First-principles data

Calculations on RhCl(PF3)(ads) → Rh(PF3)(ads) + Cl(ads) on the Rh(100) surface with RPBE//rev-vdW-DF2 (remark: the top lies below the separated reactants or products) yield a barrier height from the adsorbed reactant to the transition state of 0.13 eV.